DFT results

formula; symmetry; case; theory; result
intermetallic Nb₅Zn; P-62m, #189; -; PET-MAD-S 1.6 (machine-learned potential); softest optical mode frequency at q = 0 (negative if unstable) 22.05 cm-1
intermetallic Co₄NbV₃; I4/mmm, #139; -; HSEsol; softest optical mode frequency at q = 0 (negative if unstable) 77.48 cm-1
D019 Ni₃In; -; +1.5% (11-20) biaxial strain; DFT-PBEsol; softest optical mode frequency at q = 0 (negative if unstable) 86.21 cm-1
In₂AlNP₂; P3m1, #156; -; DFT-r2SCAN; softest optical mode frequency at q = 0 (negative if unstable) 49.29 cm-1
intermetallic Co₂PdPt₅; I4/mmm, #139; uniaxial [001] strain of -1.2%; DFT-PBEsol; softest optical mode frequency at q = 0 (negative if unstable) 62.80 cm-1
ZnLu₂O₄ (zinc lutetium oxide); Fd-3m, #227; -; DFT-PBEsol; softest optical mode frequency at q = 0 (negative if unstable) 38.88 cm-1
BaCaSe2; P63/mmc; -; SG4; softest optical mode frequency at q = 0 (negative if unstable) 54.13 cm-1
Ta2NbWRu2; Cmmm; at 5 GPa; MACE-MPA-0 (machine-learned potential); softest optical mode frequency at q = 0 (negative if unstable) 97.32 cm-1
AlW4; I4/m; -; DFT-PBEsol; softest optical mode frequency at q = 0 (negative if unstable) 151.8 cm-1
InAlGa₂O₆ (indium aluminum gallium oxide); Cm, #8; -; DFT-HSE06; softest optical mode frequency at q = 0 (negative if unstable) 105.7 cm-1
Nb3AlC; Pm-3m; -; DFT (LDA); softest optical mode frequency at q = 0 (negative if unstable) 167.1 cm-1
Lu₂Ag₂Se₃S; Cm, #8; under an applied pressure of 2 GPa; DFT-PBEsol; "softest optical mode frequency at q = 0 (negative if unstable) 51.38 cm-1; average ε∞ 8.917; n_avg (long-wavelength limit, mean over directions) 2.986"